First-principles data

r2SCAN+rVV10 run on Cu7Si (Immm) finished: calculated band gap = 0.00 eV
LDA run on In2S3 (R-3c), (11-20) surface, 9.9 Å film finished: calculated band gap = 0.51 eV; vs experiment: bulk In2S3 (β, I41/amd): band gap 2.0 eV
HSE12s run on Al3PdCo2 (P4/mmm) finished: calculated band gap = 0.00 eV
TASK run on TaNaN2 (I-42d), (110) slab, 3.8-Å-thick slab finished: calculated band gap = 2.38 eV
LDA (VWN) run on NbZrNO3 (P21), (100) slab, 5.0-Å-thick slab finished: calculated band gap = 2.29 eV
HISS run on AlCoTaLi (F-43m) finished: calculated band gap = 1.62 eV
WC run on PdTi2, (101)-cut slab, slab thickness of about 12 Å finished: calculated band gap = 0.00 eV
HSE12s run on Al3Cu2PtZr3 (P-62m), (10-10) slab, 22.7-Å-thick slab finished: calculated band gap = 0.00 eV
HSE06 run on Mo5Nb (C2/m), (010) slab, 6.7-Å-thick slab finished: calculated band gap = 0.00 eV
HSE06 run on In4ZnCa, (110)-cut slab, film thickness ~13 Å, plane indexed on the ordered lattice finished: calculated band gap = 0.00 eV
HSE06 run on TbNiAl2 (Cmcm), (001) surface, 3.4 Å film finished: calculated band gap = 0.00 eV
PBEsol run on AlHgNb4C2 (Amm2) finished: calculated band gap = 0.00 eV